First-principles data

Within r2SCAN meta-GGA, Hf_In in zinc-blende indium arsenide in F4̄3m, cubic (net charge +1 e) is found to have an off-centre shift of hafnium relative to the lattice site of 0.01 Å.
Within r2SCAN meta-GGA, Hf_In in bixbyite indium oxide in Ia3̄, cubic (+1 charge state, on the C2 indium site) is found to have an off-centre shift of hafnium relative to the lattice site of 0.01 Å.